Simulation summary

Crystal, Space group, Functional, Result
monoclinic CaP4O11, P21/c, r²SCAN+SOC, spin splitting of the valence band 0.00 meV; valence-band spin-splitting constant 0.00 eV Å; magnitude of the conduction-band spin splitting 0.00 meV; conduction-band spin-splitting coefficient α 0.00 eV Å
triclinic C5H10N3O4P, P-1, r²SCAN+SOC, spin splitting of the valence band 0.00 meV; valence-band spin-splitting constant 0.00 eV Å; magnitude of the conduction-band spin splitting 0.00 meV; conduction-band spin-splitting coefficient α 0.00 eV Å
trigonal BaVAsO6, P312, r²SCAN+SOC, spin splitting of the valence band 15 meV; valence-band spin-splitting constant 0.13 eV Å; magnitude of the conduction-band spin splitting 0.00 meV
monoclinic Rb2(HTe)(SeH), Pm, r²SCAN+SOC, spin splitting of the valence band 0.00 meV; magnitude of the conduction-band spin splitting 6 meV; conduction-band spin-splitting coefficient α 0.22 eV Å